[rev-vdW-DF2] monolayer MoTe₂ with an adsorbed Sn_3 cluster, unreacted with the surface (remark: the same calculation in r2SCAN+rVV10 missed its lab check): relative energy of the upright or heaped isomer with respect to the flat-lying isomer = 0.21 eV
[r2SCAN] amorphous In-Zn-O with In:Zn = 1:1, Zn atom (bonded to 4 O; 3.81 Å from the defect) at an O vacancy holding one H (charge +1; as H on metal; the missing O was bonded to 1 In and 3 Zn; nearest metals In at 1.8 Å, Zn at 2.1 Å, Zn at 2.3 Å, Zn at 3.1 Å and Zn at 3.3 Å) (remark: such values missed their lab check; a learned potential made the glass; includes a lasting rearrangement of the glass): ⁶⁷Zn quadrupole coupling constant (C_Q) = -13.5 MHz, EFG asymmetry parameter η = 0.79
[HSE06-D3(BJ)//r²SCAN+rVV10] amorphous Si3N4 with 4.3 NH2 and 4.3 NH per nm², reaction NH2* + H2O2 → OOH* + NH3 (surface group's replacement), 1.16 nm² cell (remark: not checked against measurements; its edge-sharing tetrahedra may be unusually reactive; one patch of a glass that a learned potential made): E(separated products) − E(separated reactants) = -0.38 eV, ΔE (separated reactants → adsorbed products, before desorption) = -0.68 eV, gaseous product desorption energy = 0.30 eV
[HSE06 ΔSCF on r²SCAN geometries] amorphous InGaZnO_x (In/Ga/Zn molar ratio 1/4/1), O atom (neighbours Ga at 1.84 Å (which has 4 O), Ga at 1.89 Å (5 O), Ga at 2.22 Å (5 O); 3.43 Å from the defect) at an O vacancy (charge 0; the missing O was bonded to 3 Ga; nearest metals Ga at 1.5 Å, Ga at 1.6 Å, Ga at 2.6 Å, Ga at 3.5 Å and Zn at 3.5 Å) (remark: not checked against measurements; a learned potential made the glass): O 1s XPS binding energy shift vs. the mean over O atoms in the defect-free film = -0.52 eV
[RPBE//r²SCAN+rVV10] surface-fluorinated monoclinic ZrO₂(-111) (F coverage: 18.0 atoms/nm²), reaction Zr* + 4 F* + 3 iPrOH(g) → Zr vacancy + ZrF(OiPr)3(g) + 3 HF(g) at a top Zr atom (originally bonded to 6 F; already out on the surface, 6.4 Å from its lattice site), reconstructed surface, 1.33 nm² cell (remark: r2SCAN+rVV10 missed its lab check on which materials etch; the surface has many rebuilt forms, and lower ones may exist; the surface is metastable, as it has a lower form): energy of the overall reaction per atom removed = 2.47 eV
[r2SCAN] zinc-blende GaAs [F-43m], Si on As's site next to Te on As's site, charge 0, Cs symmetry, local vibrational mode: the 3rd highest of 3, mainly a stretch of Ga-Si: harmonic vibrational frequency shift on substituting ³⁰Si for the defect's ²⁸Si = -10.1 cm-1
[optB86b-vdW on r²SCAN geometries] tantalum carbide (TaC) [#225], dissolved Sb, chemical-potential range limited by precipitation of the pure elements or by vacancies forming spontaneously, without other compounds as competing phases (remark: the same calculation in r2SCAN missed its lab check): activation energy for Ta-vacancy-mediated diffusion at equilibrium under Ta-rich conditions, referenced to the most stable site = 8.19 eV, activation energy for Ta-vacancy-mediated diffusion at equilibrium under C-rich conditions, referenced to the most stable site = 7.59 eV
[TASK on r²SCAN geometries] Zn-site-doped ZnSe (F-43m) with 6.9×10²⁰ Ga atoms per cm³ (3.12% of that sublattice), neutral dopants on a regular lattice, r2SCAN cell of the dopant-free crystal, SOC off (remark: not checked against measurements; its carriers are neither clearly free nor bound): CB group velocity divided by that of the pristine host, corrected for supercell folding and taken at the level one electron per impurity atom would reach = 0.96, Bloch spectral weight of the unfolded CB where EF would lie if each dopant donated one electron = 82 %, Ga character of the conduction band at the Fermi level corresponding to one electron per dopant = 2.0 %, fraction of the conduction band on the replaced host atom prior to doping, at the filling level for one electron per dopant = 1.5 %